ordered Ta1.5Nb0.5Mo in P4/mmm, No. 123 by HSE06 → volume 17.0 Å³/atom